Calculated properties

With revPBE0, we obtain for C4H24Cl2N8NiO8Se4 in P-1 a calculated energy gap of 4.9 eV. With HSE, we obtain for orthorhombic Ga5Al3Bi8 in Amm2 (same cell size and shape as Ga5Al3Sb8) a calculated energy gap of 0.0 eV. Calculations on monoclinic ZrTi2PdSi4 in Pm ((010) plane strained biaxially by +2.4%) with AM05 yield a calculated energy gap of 0.0 eV. With HSE, we obtain for tetragonal Sc6In2ON in P4/mmm a calculated energy gap of 0.0 eV.